DFT results

| Crystal | Case | Method | Remark | Ni 2p3/2 binding energy (referenced to the Fermi level, calibrated to one measured line) [eV] |
|---|---|---|---|---|
| bare, unpassivated NiSi(010) (space group No. 62, Pnma setting, b shortest) | surface Ni atom (bonded to 4 Si, and to Br and Ti of the adsorbate; 0.3 Å above the adsorbate-free surface's top heavy atom; one of 2 alike) beside reacted TiBr4 (split into Br3Ti (on Ni and Si) and Br (on Si)), areal coverage of 0.89 per square nanometer | PBEsol ΔSCF on r2SCAN+rVV10 geometries | its lab check passed, but had no case like this; the thin slab distorts; the surface is metastable, as it has a lower form; its calibration, in a metal, may not carry over; other products may be lower | 852.75 |